Simulation summary

At the PET-OMAD-S (machine-learned potential) level, SnCoSi in F4̄3m shows a GH of 45.90 GPa, a VRH Young's modulus of 123.9 GPa, a maximum zone-centre vibrational frequency of the computational cell of 287.2 1/cm, a formation energy referenced to the Fm3̄m phases of CoSi₂ and CoSn₂ of 162 meV/atom, a Hill-averaged Poisson ratio of 0.350 and a vL (polycrystal) of 5.252 km/s.

According to PET-OMat-S (machine-learned potential), HfZr2Ti3Nb3Pd3 in Cmm2 has a GH of 39.93 GPa, a VRH Young's modulus of 109.1 GPa, a maximum zone-centre vibrational frequency of the computational cell of 241.6 1/cm, a formation energy referenced to the P4mm phases of HfTiNbPd and ZrTiNbPd of -0.253 meV/atom, a Hill-averaged Poisson ratio of 0.366 and a vL (polycrystal) of 4.727 km/s.